First-principles data

crystal  functional  ΔE vs. initial structure [eV]
Si: silicon with 1 P added and 3 Si removed, in charge state −1, structure d8ca18  Ours   (PBEsol)  -0.46